Calculated properties

clean W(110) surface, band of the C-H stretch of CH3 bonded to N (the higher in wavenumber of 2 such; 2 modes per cell) at the reacting site after the step SiMe3(NMe2) → SiMe3* + NMe2*, lateral cell size 1.1 nm² / rev-vdW-DF2 (remark: such values missed their lab check in r2SCAN+rVV10; the product may have lower forms) / harmonic wavenumber (intensity-weighted mean) 2894 cm-1
Si(100)-(2×1):H with one H bonded to each Si of every dimer, band of the scissor of CH2 bonded to C and N (mixed with the antisymmetric deformation of CH3 bonded to C; 3 modes per cell) at the reacting site after the step Si-H* + Hf(NEt2)4 → Si-Hf(NEt2)3* + HNEt2, lateral cell size 1.2 nm² / r2SCAN+rVV10 (remark: the product may have lower forms) / harmonic wavenumber (intensity-weighted mean) 1496 cm-1 / harmonic wavenumber with D in place of H 1104 cm-1
amorphous SiO2 with 4.1 OH per nm², band of the antisymmetric Si-O stretch of OH bonded to Si (mixed with the bend of OH bonded to Si; Si-O stretch of OH bonded to Si; one mode per cell), 1.5 nm² cell / r2SCAN+rVV10 (remark: such values missed their lab check in r2SCAN+rVV10; one small patch, and a learned potential made the glass) / harmonic wavenumber 1049 cm-1
monoclinic zirconia [P2$_1$/c], C–Ge defect pair (C$_\text{O}$–Ge$_\text{Zr}$), charge +2, at a 3-fold site of O, C1 symmetry, local vibrational mode: the highest of 2, mainly a stretch of O-C / r2SCAN (remark: its lab check passed, but had no case like this) / harmonic wavenumber 1427 cm-1 / harmonic wavenumber (¹³C in place of ¹²C at the defect's C) 1390 cm-1 / harmonic wavenumber (¹⁸O in place of ¹⁶O at an O 1.27 Å from the defect's C) 1406 cm-1